Relaxed structures from a DFT study of Cr on C's site in C (Fd-3m)

They can include metastable forms and reference structures, such as a clean host or a free molecule. Learned potentials proposed many of the starting structures, and made any amorphous part.

A periodic cell (C255Cr, net moment 2 μB), relaxed in HSE06:
256
Lattice="-7.0907 7.0907 7.0907 7.0907 -7.0907 7.0907 7.0907 7.0907 -7.0907" pbc="T T T"
C 6.202 6.203 -6.2
C 7.086 5.32 -5.317
C 5.317 7.09 -5.315
C 6.202 4.431 -4.431
C 4.432 6.205 -4.43
C 3.547 3.546 -3.544
C 7.088 3.546 -3.546
C 5.317 5.318 -3.545
C 3.549 7.095 -3.544
C 2.663 2.661 -2.657
C 9.739 2.658 -2.659
C 4.433 4.431 -2.659
C 7.973 4.434 -2.661
C 2.667 6.213 -2.659
C 6.203 6.205 -2.66
C 4.433 7.979 -2.66
C 3.547 1.773 -1.772
C 7.088 1.772 -1.772
C 5.318 3.542 -1.776
C 8.859 3.545 -1.773
C 1.784 3.551 -1.766
C 3.548 5.32 -1.773
C 7.09 5.316 -1.776
C 1.774 7.094 -1.773
C 5.318 7.091 -1.775
C 3.545 8.864 -1.775
C 10.601 1.76 -1.738
C 2.662 0.888 -0.884
C 6.202 0.887 -0.886
C 9.72 0.885 -0.857
C 0.915 2.661 -0.857
C 4.433 2.658 -0.886
C 7.973 2.657 -0.884
C 2.665 4.435 -0.883
C 6.204 4.424 -0.894
C 0.889 6.211 -0.883
C 4.433 6.203 -0.89
C 2.657 7.979 -0.89
C -0.001 0 0.004
C 3.545 0.004 -0.002
C 7.086 0.001 0.003
C 10.629 -0.006 0.013
C 1.787 1.775 0.015
C 5.317 1.773 0
C 8.848 1.77 0.015
C 3.548 3.545 0.003
C 7.089 3.542 -0.002
C 0.005 3.551 0.013
C 1.775 5.321 0.003
C 5.32 5.303 -0.014
C -0.001 7.094 0.003
C 3.545 7.091 -0.003
C 1.757 8.866 -0.014
C 2.655 -0.88 0.883
C 6.202 -0.883 0.885
C 9.746 -0.89 0.893
C 0.888 0.888 0.89
C 4.432 0.888 0.887
C 7.968 0.887 0.895
C 11.52 0.885 0.891
C -0.885 2.661 0.891
C 2.667 2.659 0.895
C 6.203 2.658 0.887
C 9.747 2.657 0.89
C 0.889 4.435 0.893
C 4.433 4.428 0.885
C 7.98 4.425 0.883
C -0.887 6.213 0.895
C 2.66 6.206 0.888
C 6.205 6.176 0.858
C 0.882 7.979 0.885
C 4.432 7.978 0.877
C 2.63 9.751 0.858
C 0.879 11.526 0.883
C 5.33 7.056 1.738
C 3.51 8.876 1.738
C 3.539 -1.76 1.767
C 7.09 -1.769 1.773
C 10.636 -1.775 1.777
C 1.77 0.004 1.774
C 5.317 0.002 1.773
C 8.86 0.001 1.777
C 0 1.773 1.775
C 3.549 1.773 1.777
C 7.086 1.772 1.777
C 10.635 1.772 1.775
C -1.773 3.546 1.775
C 1.774 3.545 1.777
C 5.318 3.543 1.773
C 8.865 3.542 1.774
C -0.001 5.32 1.777
C 3.545 5.315 1.773
C 7.096 5.306 1.767
C -1.773 7.095 1.777
C 1.769 7.091 1.773
C -0.003 8.864 1.773
C -1.774 10.632 1.777
C 1.76 10.642 1.767
C 9.753 -2.657 2.661
C 2.63 -2.63 2.658
C 6.203 -2.649 2.66
C 0.878 -0.878 2.66
C 4.429 -0.882 2.658
C 7.978 -0.883 2.661
C -0.888 0.888 2.66
C 2.659 0.888 2.66
C 6.202 0.887 2.661
C 9.749 0.887 2.661
C -2.658 2.657 2.66
C 0.885 2.658 2.661
C 4.433 2.658 2.661
C 7.976 2.658 2.66
C -0.888 4.431 2.661
C 2.657 4.428 2.661
C 6.206 4.427 2.658
C -2.658 6.205 2.66
C 0.882 6.203 2.661
C 4.432 6.195 2.66
C -0.888 7.979 2.661
C 2.649 7.978 2.66
C -2.659 9.748 2.661
C 0.881 9.752 2.658
C 3.51 -3.511 3.533
C 1.757 -1.758 3.543
C 5.317 -1.767 3.546
C 8.878 -1.758 3.548
C -0.004 0.004 3.545
C 3.545 0.002 3.545
C 7.09 0.002 3.546
C -1.773 1.773 3.546
C 1.772 1.773 3.546
C 5.317 1.773 3.546
C 8.863 1.773 3.546
C -3.542 3.542 3.545
C -0.004 3.542 3.547
C 3.544 3.543 3.546
C 7.09 3.543 3.545
C -1.773 5.318 3.546
C 1.757 5.303 3.548
C 5.317 5.312 3.546
C -3.544 7.091 3.545
C -0.003 7.09 3.546
C -1.773 8.863 3.546
C 1.766 8.863 3.546
C 7.125 -3.511 3.559
C 3.51 7.056 3.559
C 4.432 -2.649 4.431
C 8.005 -2.63 4.434
C 2.657 -0.883 4.43
C 6.206 -0.882 4.434
C 0.885 0.887 4.431
C 4.433 0.887 4.431
C 7.976 0.888 4.432
C -0.889 2.657 4.431
C 2.659 2.658 4.432
C 6.202 2.658 4.431
C 9.749 2.658 4.431
C -2.659 4.431 4.431
C 0.878 4.424 4.432
C 4.429 4.427 4.434
C 7.978 4.428 4.43
C -4.429 6.203 4.43
C -0.888 6.205 4.432
C 2.63 6.176 4.434
C 6.203 6.195 4.431
C -2.659 7.979 4.431
C 0.881 7.975 4.434
C -0.888 9.748 4.431
C 6.343 -4.293 4.571
C 4.292 7.838 4.571
C 3.545 -1.769 5.318
C 7.096 -1.76 5.324
C 1.774 0.001 5.315
C 5.318 0.002 5.319
C 0 1.772 5.316
C 3.549 1.772 5.315
C 7.086 1.773 5.315
C -1.774 3.546 5.316
C 1.77 3.542 5.318
C 5.317 3.543 5.319
C 8.86 3.545 5.315
C -3.545 5.32 5.315
C -0.004 5.316 5.318
C 3.539 5.306 5.324
C 7.09 5.315 5.318
C -5.315 7.091 5.318
C -1.774 7.095 5.315
C 1.76 7.085 5.324
C 7.125 -5.305 5.353
C 5.33 -3.511 5.353
C 5.304 7.056 5.353
C 6.203 -6.204 6.214
C 4.432 -4.433 6.214
C 2.66 -2.661 6.203
C 6.205 -2.63 6.234
C 0.889 -0.89 6.198
C 4.433 -0.883 6.207
C -0.885 0.885 6.2
C 2.667 0.887 6.197
C 6.203 0.888 6.205
C -2.661 2.661 6.2
C 0.888 2.657 6.201
C 4.432 2.658 6.205
C 7.968 2.659 6.197
C -4.436 4.435 6.198
C -0.889 4.434 6.201
C 2.655 4.425 6.208
C 6.202 4.428 6.207
C -2.659 6.213 6.197
C 0.879 6.201 6.208
C 4.429 6.176 6.234
C 5.317 -5.318 7.097
C 3.545 -3.546 7.094
C 1.775 -1.775 7.088
C 5.32 -1.758 7.106
C 0.005 -0.006 7.079
C 3.548 0.001 7.089
C -1.773 1.773 7.085
C 1.787 1.77 7.076
C 5.317 1.773 7.091
C -0.001 3.545 7.088
C 3.545 3.542 7.093
C 7.086 3.545 7.089
C -3.552 3.551 7.079
C -5.321 5.321 7.088
C -1.776 5.333 7.076
C 1.769 5.315 7.094
C 5.315 5.303 7.106
C 0.915 0.885 7.949
C -2.661 4.461 7.949
C 4.433 -2.657 7.981
C 2.665 -0.89 7.974
C 4.433 0.887 7.978
C -0.888 2.658 7.968
C 2.662 2.657 7.976
C 6.202 2.658 7.978
C 0.884 4.43 7.979
C 4.431 4.424 7.986
C 0.034 1.76 8.829
C -1.786 3.58 8.829
C 3.548 -1.775 8.864
C 1.784 -0.006 8.858
C 3.547 1.772 8.864
C 1.775 3.545 8.864
C -0.748 0.747 9.611
C -2.799 2.798 9.611
C 0.915 -0.915 9.748
C 2.663 0.885 9.748
C 2.667 -2.667 9.75
C 0.895 2.658 9.751
C 1.787 -1.787 10.634
C 0.034 -0.035 10.623
Cr -1.773 1.772 10.636
C 1.778 1.773 10.636
C 0.895 0.887 11.522
C 0.884 -0.885 13.294

A periodic cell (C255Cr, charge -1, net moment 1 μB), relaxed in HSE06:
256
Lattice="-7.0907 7.0907 7.0907 7.0907 -7.0907 7.0907 7.0907 7.0907 -7.0907" pbc="T T T"
C 6.202 6.202 -6.199
C 7.087 5.32 -5.317
C 5.317 7.09 -5.315
C 6.203 4.43 -4.43
C 4.431 6.204 -4.43
C 3.545 3.544 -3.544
C 5.317 5.317 -3.545
C 3.548 7.094 -3.544
C 2.66 2.66 -2.657
C 4.432 4.43 -2.66
C 7.975 4.432 -2.661
C 2.666 6.211 -2.66
C 6.204 6.204 -2.661
C 4.432 7.978 -2.66
C 3.546 1.773 -1.772
C 7.089 1.772 -1.772
C 5.319 3.54 -1.777
C 8.863 3.543 -1.773
C 1.782 3.55 -1.765
C 3.548 5.32 -1.774
C 7.091 5.314 -1.777
C 1.774 7.094 -1.774
C 5.318 7.09 -1.776
C 3.544 8.864 -1.776
C 10.601 1.753 -1.731
C 2.661 0.889 -0.883
C 6.203 0.887 -0.887
C 9.719 0.887 -0.852
C 0.916 2.658 -0.852
C 4.432 2.658 -0.887
C 7.974 2.657 -0.884
C 2.664 4.435 -0.883
C 6.203 4.422 -0.896
C 0.889 6.21 -0.883
C 4.433 6.202 -0.891
C 2.656 7.979 -0.891
C -0.002 0.001 0.005
C 3.545 0.004 -0.002
C 7.086 0 0.003
C 10.629 -0.007 0.015
C 1.789 1.776 0.019
C 5.317 1.773 0
C 8.846 1.769 0.019
C 3.549 3.545 0.003
C 7.09 3.541 -0.002
C 0.006 3.552 0.015
C 1.775 5.321 0.004
C 5.321 5.301 -0.018
C -0.001 7.095 0.003
C 3.546 7.092 -0.005
C 1.755 8.867 -0.018
C 2.656 -0.88 0.884
C 6.201 -0.884 0.884
C 9.745 -0.89 0.895
C 0.889 0.888 0.892
C 4.432 0.887 0.887
C 7.967 0.887 0.897
C 11.52 0.884 0.893
C -0.885 2.661 0.893
C 2.668 2.659 0.897
C 6.203 2.658 0.887
C 9.746 2.657 0.892
C 0.89 4.436 0.895
C 4.434 4.429 0.884
C 7.979 4.426 0.884
C -0.887 6.214 0.897
C 2.661 6.207 0.888
C 6.203 6.174 0.853
C 0.883 7.979 0.884
C 4.432 7.978 0.875
C -0.888 9.749 0.887
C 2.628 9.749 0.853
C 0.88 11.525 0.884
C 5.337 7.056 1.731
C 3.51 8.883 1.731
C 3.54 -1.762 1.766
C 7.088 -1.772 1.774
C 10.635 -1.777 1.778
C 1.77 0.003 1.774
C 5.317 0.001 1.773
C 8.859 -0.001 1.778
C 0 1.774 1.776
C 3.55 1.774 1.778
C 7.085 1.772 1.778
C 10.635 1.772 1.776
C -1.772 3.546 1.776
C 1.776 3.546 1.778
C 5.318 3.544 1.773
C 8.864 3.542 1.774
C 0 5.322 1.778
C 3.547 5.318 1.774
C 7.095 5.308 1.766
C -1.772 7.096 1.778
C 1.772 7.093 1.774
C -0.001 8.864 1.773
C -1.774 10.631 1.778
C 1.762 10.641 1.766
C 6.199 -2.656 2.659
C 9.751 -2.659 2.661
C 2.633 -2.634 2.66
C 0.879 -0.879 2.66
C 4.43 -0.885 2.658
C 7.977 -0.885 2.661
C -0.888 0.888 2.661
C 2.66 0.887 2.66
C 6.202 0.887 2.661
C 9.749 0.886 2.661
C -2.658 2.658 2.661
C 0.886 2.659 2.661
C 4.433 2.659 2.661
C 7.975 2.658 2.66
C -0.887 4.432 2.661
C 2.658 4.43 2.661
C 6.205 4.43 2.658
C -2.659 6.206 2.66
C 0.884 6.204 2.661
C 4.436 6.202 2.659
C -0.887 7.979 2.661
C 2.656 7.981 2.659
C -2.659 9.747 2.661
C 0.884 9.751 2.658
C 3.518 -3.519 3.529
C 1.759 -1.76 3.542
C 5.317 -1.773 3.546
C 8.876 -1.76 3.549
C -0.004 0.003 3.545
C 3.546 0 3.545
C 7.089 0 3.547
C -1.773 1.773 3.546
C 1.773 1.773 3.546
C 5.317 1.773 3.546
C 8.862 1.773 3.546
C -3.543 3.542 3.545
C -0.004 3.542 3.547
C 3.546 3.545 3.547
C 7.089 3.545 3.545
C -1.773 5.319 3.546
C 1.759 5.305 3.549
C 5.317 5.318 3.546
C -3.545 7.092 3.545
C -0.001 7.092 3.547
C -1.773 8.863 3.546
C 1.772 8.863 3.546
C -0.001 10.635 3.545
C 7.117 -3.519 3.562
C 3.518 7.064 3.562
C 4.436 -2.656 4.432
C 8.002 -2.634 4.431
C 2.658 -0.885 4.43
C 6.205 -0.885 4.434
C 0.886 0.886 4.43
C 4.433 0.887 4.43
C 7.975 0.887 4.431
C -0.888 2.658 4.43
C 2.66 2.658 4.431
C 6.202 2.659 4.43
C 9.749 2.659 4.43
C -2.659 4.432 4.43
C 0.879 4.424 4.431
C 4.43 4.43 4.434
C 7.977 4.43 4.43
C -4.43 6.204 4.43
C -0.888 6.206 4.431
C 2.633 6.179 4.431
C 6.199 6.202 4.432
C -2.659 7.979 4.43
C 0.884 7.976 4.434
C -0.887 9.747 4.43
C 2.656 9.745 4.432
C 6.339 -4.297 4.576
C 4.296 7.842 4.576
C 3.547 -1.772 5.317
C 7.095 -1.762 5.325
C 1.776 -0.001 5.313
C 5.318 0.001 5.318
C 0 1.772 5.315
C 3.55 1.772 5.313
C 7.085 1.774 5.313
C -1.774 3.546 5.315
C 1.77 3.542 5.317
C 5.317 3.544 5.318
C 8.859 3.546 5.313
C -3.546 5.322 5.313
C -0.004 5.316 5.317
C 3.54 5.308 5.325
C 7.088 5.318 5.317
C -5.318 7.093 5.317
C -1.774 7.096 5.313
C 1.762 7.086 5.325
C 7.125 -5.299 5.36
C 5.337 -3.51 5.36
C 5.298 7.056 5.36
C 6.203 -6.204 6.217
C 4.432 -4.433 6.217
C 2.661 -2.662 6.203
C 6.203 -2.629 6.239
C 0.89 -0.89 6.197
C 4.434 -0.884 6.207
C -0.885 0.884 6.199
C 2.668 0.887 6.194
C 6.203 0.887 6.204
C -2.661 2.661 6.199
C 0.889 2.657 6.199
C 4.432 2.658 6.204
C 7.967 2.659 6.194
C -4.436 4.436 6.197
C -0.889 4.434 6.199
C 2.656 4.426 6.208
C 6.201 4.429 6.207
C -2.659 6.214 6.194
C 0.88 6.201 6.208
C 4.432 6.174 6.239
C 5.317 -5.318 7.098
C 3.546 -3.546 7.096
C 1.775 -1.776 7.088
C 5.321 -1.756 7.109
C 0.006 -0.007 7.076
C 3.549 0 7.088
C -1.773 1.773 7.084
C 1.789 1.769 7.073
C 5.317 1.773 7.091
C -0.002 3.544 7.086
C 3.545 3.541 7.094
C 7.086 3.545 7.088
C -3.553 3.552 7.076
C -5.322 5.321 7.088
C -1.777 5.335 7.073
C 1.769 5.315 7.094
C 5.314 5.301 7.109
C 0.916 0.887 7.943
C -2.659 4.462 7.943
C 4.433 -2.656 7.983
C 2.664 -0.889 7.974
C 4.432 0.887 7.978
C -0.888 2.658 7.966
C 2.661 2.657 7.975
C 0.883 4.429 7.979
C 4.432 4.422 7.988
C 0.034 1.753 8.822
C -1.792 3.58 8.822
C 3.548 -1.774 8.865
C 1.782 -0.005 8.857
C 3.546 1.772 8.864
C 1.772 3.543 8.865
C -0.752 0.751 9.606
C -2.794 2.794 9.606
C 2.66 0.885 9.748
C 0.888 2.655 9.75
C 2.666 -2.666 9.751
C 0.911 -0.912 9.751
C 1.785 -1.786 10.633
C 0.026 -0.027 10.62
Cr -1.773 1.773 10.636
C 1.772 1.773 10.636
C 0.888 0.891 11.523
C 0.883 -0.884 13.294

A periodic cell (C255Cr, net moment 2 μB), relaxed in DD-r2SCAN (17.3% exact exchange):
256
Lattice="-7.0913 7.0913 7.0913 7.0913 -7.0913 7.0913 7.0913 7.0913 -7.0913" pbc="T T T"
C 6.202 6.203 -6.201
C 7.086 5.321 -5.318
C 5.317 7.091 -5.316
C 6.202 4.432 -4.431
C 4.431 6.205 -4.43
C 3.547 3.546 -3.544
C 7.088 3.546 -3.546
C 5.317 5.318 -3.545
C 3.548 7.095 -3.544
C 2.663 2.661 -2.657
C 4.432 4.432 -2.659
C 7.973 4.434 -2.661
C 2.666 6.213 -2.659
C 6.203 6.205 -2.66
C 4.432 7.979 -2.66
C 3.547 1.773 -1.772
C 7.088 1.772 -1.772
C 5.318 3.542 -1.776
C 8.86 3.545 -1.773
C 1.784 3.552 -1.766
C 3.548 5.321 -1.773
C 7.09 5.316 -1.776
C 1.774 7.095 -1.773
C 5.318 7.091 -1.775
C 3.544 8.865 -1.775
C 10.602 1.759 -1.738
C 2.662 0.888 -0.884
C 6.202 0.887 -0.886
C 9.721 0.885 -0.857
C 0.914 2.661 -0.857
C 4.432 2.659 -0.886
C 7.973 2.657 -0.884
C 2.665 4.435 -0.882
C 6.204 4.424 -0.894
C 0.889 6.212 -0.882
C 4.433 6.203 -0.89
C 2.656 7.98 -0.89
C -0.002 0 0.004
C 3.545 0.004 -0.002
C 7.086 0 0.003
C 10.63 -0.006 0.013
C 1.786 1.775 0.015
C 5.317 1.773 0
C 8.848 1.77 0.015
C 3.548 3.545 0.003
C 7.09 3.542 -0.002
C 0.005 3.552 0.013
C 1.774 5.321 0.003
C 5.32 5.304 -0.014
C -0.002 7.095 0.003
C 3.545 7.092 -0.003
C 1.757 8.867 -0.014
C 2.655 -0.88 0.883
C 6.202 -0.883 0.885
C 9.746 -0.89 0.894
C 0.887 0.888 0.891
C 4.431 0.888 0.887
C 7.968 0.887 0.895
C 11.52 0.884 0.892
C -0.886 2.661 0.892
C 2.666 2.659 0.895
C 6.203 2.658 0.887
C 9.748 2.657 0.891
C 0.889 4.435 0.894
C 4.433 4.428 0.885
C 7.98 4.425 0.883
C -0.888 6.213 0.895
C 2.66 6.206 0.889
C 6.205 6.176 0.858
C 0.882 7.98 0.885
C 4.432 7.979 0.877
C 2.629 9.752 0.858
C 0.878 11.527 0.883
C 5.331 7.057 1.739
C 3.51 8.878 1.739
C 3.538 -1.76 1.767
C 7.09 -1.77 1.774
C 10.636 -1.775 1.777
C 1.769 0.004 1.774
C 5.317 0.002 1.773
C 8.861 0 1.777
C -0.001 1.773 1.776
C 3.548 1.774 1.777
C 7.086 1.772 1.777
C 10.636 1.772 1.776
C -1.773 3.546 1.776
C 1.774 3.545 1.777
C 5.318 3.543 1.773
C 8.865 3.542 1.774
C -0.002 5.321 1.777
C 3.545 5.315 1.774
C 7.096 5.306 1.767
C -1.773 7.095 1.777
C 1.768 7.092 1.774
C -0.003 8.865 1.773
C -1.775 10.633 1.777
C 1.759 10.643 1.767
C 9.753 -2.658 2.662
C 2.629 -2.631 2.658
C 6.203 -2.65 2.661
C 0.877 -0.878 2.66
C 4.429 -0.882 2.658
C 7.978 -0.883 2.662
C -0.889 0.888 2.661
C 2.658 0.888 2.66
C 6.202 0.887 2.661
C 9.75 0.887 2.661
C -2.659 2.658 2.661
C 0.885 2.659 2.661
C 4.432 2.658 2.661
C 7.976 2.658 2.66
C -0.888 4.432 2.661
C 2.656 4.428 2.662
C 6.206 4.427 2.658
C -2.659 6.205 2.66
C 0.882 6.203 2.662
C 4.432 6.195 2.661
C -0.889 7.979 2.661
C 2.648 7.979 2.661
C -2.659 9.749 2.661
C 0.88 9.752 2.658
C 3.51 -3.512 3.532
C 1.757 -1.758 3.543
C 5.317 -1.767 3.546
C 8.878 -1.758 3.549
C -0.005 0.004 3.545
C 3.544 0.002 3.545
C 7.09 0.002 3.547
C -1.774 1.773 3.546
C 1.772 1.773 3.546
C 5.317 1.773 3.546
C 8.863 1.773 3.546
C -3.543 3.542 3.545
C -0.005 3.542 3.547
C 3.544 3.543 3.547
C 7.09 3.543 3.545
C -1.774 5.318 3.546
C 1.757 5.304 3.549
C 5.317 5.312 3.546
C -3.544 7.091 3.545
C -0.003 7.091 3.547
C -1.774 8.864 3.546
C 1.766 8.864 3.546
Cr 5.317 8.864 3.546
C 7.124 -3.512 3.56
C 3.51 7.057 3.56
C 4.432 -2.65 4.431
C 8.005 -2.631 4.434
C 2.656 -0.883 4.43
C 6.206 -0.882 4.434
C 0.885 0.887 4.431
C 4.432 0.887 4.431
C 7.976 0.888 4.432
C -0.889 2.658 4.431
C 2.658 2.658 4.432
C 6.202 2.658 4.431
C 9.75 2.659 4.431
C -2.66 4.432 4.431
C 0.877 4.424 4.432
C 4.429 4.427 4.434
C 7.978 4.428 4.43
C -4.429 6.203 4.43
C -0.889 6.205 4.432
C 2.629 6.176 4.434
C 6.203 6.195 4.432
C -2.659 7.979 4.431
C 0.88 7.976 4.434
C -0.889 9.749 4.431
C 2.648 9.749 4.432
C 6.342 -4.294 4.571
C 4.293 7.839 4.571
C 3.545 -1.77 5.319
C 7.096 -1.76 5.325
C 1.774 0 5.315
C 5.318 0.002 5.319
C -0.001 1.772 5.317
C 3.548 1.772 5.315
C 7.086 1.774 5.315
C -1.775 3.546 5.317
C 1.769 3.542 5.318
C 5.317 3.543 5.319
C 8.861 3.545 5.315
C -3.546 5.321 5.315
C -0.005 5.316 5.318
C 3.538 5.306 5.325
C 7.09 5.315 5.319
C -5.316 7.092 5.319
C -1.775 7.095 5.315
C 1.759 7.085 5.325
C 7.124 -5.305 5.353
C 5.331 -3.512 5.353
C 5.303 7.057 5.353
C 6.203 -6.204 6.215
C 4.432 -4.433 6.215
C 2.66 -2.661 6.204
C 6.205 -2.631 6.234
C 0.889 -0.89 6.198
C 4.433 -0.883 6.207
C -0.886 0.884 6.2
C 2.666 0.887 6.197
C 6.203 0.888 6.205
C -2.662 2.661 6.2
C 0.887 2.657 6.202
C 4.431 2.658 6.205
C 7.968 2.659 6.197
C -4.437 4.435 6.198
C -0.89 4.434 6.202
C 2.655 4.425 6.209
C 6.202 4.428 6.207
C -2.66 6.213 6.197
C 0.878 6.201 6.209
C 4.429 6.176 6.234
C 5.317 -5.319 7.098
C 3.545 -3.546 7.095
C 1.774 -1.776 7.089
C 5.32 -1.758 7.106
C 0.005 -0.006 7.079
C 3.548 0 7.089
C -1.774 1.773 7.086
C 1.786 1.77 7.077
C 5.317 1.773 7.092
C -0.002 3.545 7.089
C 3.545 3.542 7.094
C 7.086 3.545 7.089
C -3.553 3.552 7.079
C -5.322 5.321 7.089
C -1.777 5.333 7.077
C 1.769 5.316 7.095
C 5.315 5.304 7.106
C 0.914 0.885 7.949
C -2.662 4.461 7.949
C 4.433 -2.658 7.982
C 2.665 -0.89 7.975
C 4.432 0.887 7.978
C -0.889 2.658 7.968
C 2.662 2.657 7.976
C 6.202 2.659 7.978
C 0.884 4.43 7.98
C 4.431 4.424 7.986
C 0.033 1.759 8.83
C -1.788 3.58 8.83
C 3.548 -1.775 8.865
C 1.784 -0.006 8.858
C 3.547 1.772 8.864
C 1.775 3.545 8.865
C -0.749 0.748 9.613
C -2.798 2.797 9.613
C 0.914 -0.915 9.749
C 2.663 0.884 9.749
C 2.666 -2.667 9.751
C 0.895 2.658 9.752
C 1.786 -1.788 10.635
C 0.033 -0.034 10.623
C 1.778 1.773 10.637
C 0.895 0.887 11.523
C 0.884 -0.885 13.295
